{"formula": "(100)-oriented tetragonal BaPtZnSn₂ surface", "sg": "P4/nmm", "case": "top layer BaPtZnSn₂, then BaPtZnSn₂", "xc": "DFT (r2SCAN)", "shift of the outer Ba atoms toward the vacuum, relative to the slab midplane [Å]": 0.02, "shift of the outer Pt atoms toward the vacuum, relative to the slab midplane [Å]": -0.18, "shift of the outer Zn atoms toward the vacuum, relative to the slab midplane [Å]": -0.03, "shift of the outer Sn atoms toward the vacuum, relative to the slab midplane [Å]": 0.07}